Task: estimate the r2SCAN result for Se at the N position in AgBC$_{4}$N$_{4}$ in P$\bar{4}$3m, No. 215 (substitution level 1/16) (remark: doubtful).
Answer: lattice volume change on a per-atom basis 1.737 %

Q: What does r2SCAN give for Zn at the Ga position in Sn$_{4}$GaMg$_{3}$ in Pmmm, No. 47 (substitution level 1/4)?
A: The lattice volume change on a per-atom basis is -0.539 %.